First-principles data

- Fe2Sn (No. 164): DFT (PBEsol) density 9.324 g/cm³, mean distance to the nearest neighbour 2.561 Å, lattice constant a 4.257 Å, lattice constant c 5.228 Å, mean distance from the Sn site to its 8 nearest neighbours 2.605 Å
- ordered Cs0.5K1.5S (No. 115): DFT (PBEsol) density 2.450 g/cm³, mean distance to the nearest neighbour 3.238 Å, lattice constant a 5.321 Å, lattice constant c 7.524 Å, mean distance from the K site to its 4 nearest neighbours 3.238 Å